* Sc4As2Se3 [C2/m]: hybrid DFT (HSE06) ⟨dNN⟩ (As site, 4-fold coordination) 2.623 Å